compound; symmetry; system; theory; density of states within about 0.4 eV of the Fermi level [states/eV per atom]
Ti₅Ru₄Ga; No. 123; -; HSE12s; 0.345
LaAgCuZn₃; No. 187; -; DFT (PBEsol); 0.481
Ca₅As₃; No. 193; Ta(Ca) (14-fold site), 1 out of 20; GAM; 0.437
MgTiPt6; P4/mmm; neutral Ti vacancy, 32-atom cell; DFT (r2SCAN); 0.703
Li₃BaTa₄O₁₂; No. 204; Ta(Li)⁰, 40-atom simulation cell; DFT (r2SCAN); 0.300
Sr₂PtZn₇; No. 115; Xeᵢ⁰, 30-atom simulation cell; hybrid DFT (HSE06); 0.368
C15 lanthanum dialuminide; -; -; vdW-DF3-opt1; 0.614
Ta₂W₂SSe₇; No. 6; Sc(W) (next to 2 S and 4 Se), 1 out of 8; DFT (r2SCAN); 0.381